HSE06 gives iridium substituting for zirconium in monoclinic ZrO$_2$ (charge -2, spin 1/2, about C1 symmetry, nucleus: Zr with 7 O at 2.03 to 2.29 Å, 3.81 Å from the atom with the most spin) (remark: hardly checked against measurements for such a metal; this charge is never the stable one; the isotropic part is numerically unsure by about 3 MHz; the isotropic part lacks core polarization) a ⁹¹Zr Fermi contact term A$_{iso}$ of 4.03 MHz.
HSE06 predicts that zirconium substituting for hafnium adjacent to silicon substituting for hafnium in orthorhombic HfO$_2$ in Pca2$_1$ (charge -1, spin 1/2, about C1 symmetry, nucleus: Zr with 7 O at 2.06 to 2.26 Å, part of the defect, 3.26 Å from the atom with the most spin) (remark: the isotropic part is numerically unsure by about 3 MHz; the electron may be partly the host's own; the isotropic part lacks core polarization) has a ⁹¹Zr Fermi contact term A$_{iso}$ of 2.01 MHz.
DD-PBE0 on HSE06 geometries gives yttrium substituting for hafnium adjacent to lanthanum substituting for zirconium in ordered Hf$_{0.5}$Zr$_{0.5}$O$_2$ in Pc (polar orthorhombic phase, Hf and Zr in alternate (001) planes, charge -1, spin 1/2, about C1 symmetry, nucleus: Zr with 7 O at 2.03 to 2.31 Å, 2.13 Å from the atom with the most spin) (remark: this charge is never the stable one; the isotropic part is numerically unsure by about 3 MHz; the isotropic part lacks core polarization) a ⁹¹Zr Fermi contact term A$_{iso}$ of 14.6 MHz.
r2SCAN on HSE06 geometries predicts that a missing oxygen atom adjacent to lanthanum substituting for zirconium in zircon (ZrSiO$_4$) (charge 0, spin 1/2, about Cs symmetry, nucleus: Zr with 7 O at 2.06 to 2.26 Å, 3.17 Å from the atom with the most spin) (remark: this charge is never the stable one; the isotropic part is numerically unsure by about 3 MHz; the isotropic part lacks core polarization; in a test radical the isotropic part was over 25% off the all-electron value) has a ⁹¹Zr Fermi contact term A$_{iso}$ of 5.47 MHz.